rev-vdW-DF2 gives SiH₃SiH₂ adsorbed on the O-precovered (7.3 nm⁻²), Si-terminated (112) surface of tetragonal MoSi₂ (in-plane cell area 1.24 nm²) (remark: the surface itself rearranges; the layer rearranges into a lower form than its reference; the layer has a lower arrangement that the search missed; may include a further rebuilding of the surface) a minimum Si-Si bond length between adsorbate and surface of 2.37 angstrom, a longest Si-H bond length in the adsorbate of 1.51 angstrom and a r(Si–Si) within the adsorbate of 2.35 angstrom.

rev-vdW-DF2 predicts that atomic Si adsorbed on Si-terminated C54-TiSi2(111) (remark: the surface itself rearranges) has a minimum Si-Si bond length between adsorbate and surface of 2.36 angstrom and a smallest bond length between Si of the adsorbate and Ti of the surface of 2.71 angstrom.

rev-vdW-DF2 gives the SiF₃ adsorbate on the Ni/Si-terminated NiSi(111) facet a minimum Si-Si bond length between adsorbate and surface of 2.34 angstrom and a longest F-Si bond length in the adsorbate of 1.60 angstrom.

rev-vdW-DF2 gives SiH₂Br adsorbate on the silicon-terminated (112) face of tetragonal-phase WSi₂ a minimum Si-Si bond length between adsorbate and surface of 2.35 angstrom, a longest Si-H bond length in the adsorbate of 1.50 angstrom and a r(Si–Br) within the adsorbate of 2.26 angstrom.

rev-vdW-DF2 predicts that SiH3SiH2SiH2 adsorbed on Si-terminated TaSi2(10-12) (remark: some starts fell apart, so it may be short-lived) has a minimum Si-Si bond length between adsorbate and surface of 2.31 angstrom, a smallest bond length between Si of the adsorbate and Ta of the surface of 2.71 angstrom, a smallest bond length between H of the adsorbate and Ta of the surface of 1.91 angstrom, a longest Si-H bond length in the adsorbate of 1.74 angstrom and a max. Si-Si bond length (adsorbate) of 2.37 angstrom.